DFT results

The (101) surface plane of Cs2TeCl4I2 (I4/mmm) (film thickness 6.3 Å) was studied in DFT (r2SCAN), where its electron affinity equals 3.56 eV.
Within hybrid DFT (HSE06), the (11-20) surface plane of Hg3S2Se (P3m1) (film thickness 4.2 Å) is found to have an ionization potential of 5.98 eV.